First-principles data

## ordinary Si–O bond near the interface between the SiO₂ film and the polar surfaces of GaN, 1.4 Å into the amorphous SiO2 from interface 2, the N face, (000-1), of GaN against SiO2, total charge 0, reaction: Si-O + H2 → Si-H + H-O
RPBE results
remark: one path at one site in one model; the bonds that change differ from those named; may include a change elsewhere in the stack; not checked against measurements
energy of the initial state with respect to the neutral site plus free H₂: 0.20 eV
saddle-point energy relative to the neutral site and H₂ at infinite separation: 3.11 eV
FS energy referenced to the separated reactants, neutral site and gas-phase H₂: 1.80 eV

## regular Si-O bond near the interface of SiO₂-covered polar 4H-SiC faces (model 4), 1.4 Å into the amorphous SiO2 from interface 1, the Si face, (0001), of 4H-SiC against SiO2, total charge 0, reaction: Si-O + H2 → Si-H + H-O
HISS results
remark: one path at one site in one model; not checked against measurements
energy of the initial state with respect to the neutral site plus free H₂: 0.03 eV
saddle-point energy relative to the neutral site and H₂ at infinite separation: 2.49 eV
FS energy referenced to the separated reactants, neutral site and gas-phase H₂: 1.44 eV

## a regular Hf-O bond near the interface of amorphous HfO2 on amorphous SiO2, 0.9 Å into the amorphous HfO2 from interface 2, total charge 0, reaction: Hf-O + H2 → Hf-H + H-O
HSE06 hybrid DFT results
remark: one path at one site in one model; the bonds that change differ from those named; not checked against measurements
energy of the initial state with respect to the neutral site plus free H₂: 0.54 eV
saddle-point energy relative to the neutral site and H₂ at infinite separation: 1.85 eV
FS energy referenced to the separated reactants, neutral site and gas-phase H₂: 1.27 eV

## O vacancy near the interface of amorphous SiO2 on rutile SnO2(101), 1.9 Å into the rutile SnO2 from interface 1, total charge 0, reaction: the O vacancy + H2 → 2 H on its cations
r2SCAN meta-GGA results
remark: one path at one site in one model; the H2 is bound to the site; not checked against measurements
energy of the initial state with respect to the neutral site plus free H₂: 1.34 eV
saddle-point energy relative to the neutral site and H₂ at infinite separation: 1.46 eV
FS energy referenced to the separated reactants, neutral site and gas-phase H₂: -0.02 eV

## V_O defect in the interface region of Al₂SiO₅ on GaN(0001), 2.4 Å into the amorphous Al2SiO5 from interface 1, the Ga face, (0001), of GaN against Al2SiO5, total charge 0, reaction: Si-Si + H2 → Si-H + H-Si
r2SCAN+rVV10 results
remark: one path at one site in one model; the reactants have a lower arrangement; not checked against measurements
energy of the initial state with respect to the neutral site plus free H₂: 1.03 eV

## V_O near the HfO₂/Si(001) interface, 6.5 Å into the amorphous HfO2 from interface 1, the upper (001) face of Si against HfO2, total charge 0, reaction: the O vacancy + H2 → 2 H on its cations
r2SCAN meta-GGA results
remark: one path at one site in one model; the start was held apart, and is no minimum; the H2 is bound to the site; not checked against measurements
energy of the initial state with respect to the neutral site plus free H₂: 0.66 eV

## V_O near the a-HfO₂/1L-WS₂ interface, 3.2 Å into the amorphous HfO2 from interface 1, total charge 0, reaction: among the atoms of the O vacancy + H2, a step that breaks Hf-H and forms Hf-H
HSE06+D3(BJ) results
remark: one path at one site in one model; the start was held apart, and is no minimum; not checked against measurements
energy of the initial state with respect to the neutral site plus free H₂: -0.45 eV